Calculated properties

| Crystal | Symmetry | Theory | Result | experiment |
|---|---|---|---|---|
| In₃Te₂S₂ | C2/m | r2SCAN+rVV10 | D_calc 6.00 g/cm³; energy above the convex hull of competing phases 74 meV/atom; crystal binding energy relative to isolated atoms 3.23 eV per atom; DOS(E_F) 0.22 per eV per atom | - |
| TiO | Fm3̄m | r²SCAN | D_calc 5.36 g/cm³; crystal binding energy relative to isolated atoms 6.27 eV per atom; DOS(E_F) 0.533 per eV per atom | density = 4.95 g/cm³ (cubic, 298 K), cohesive energy = 6.4335 eV per atom (cubic, 0 K) |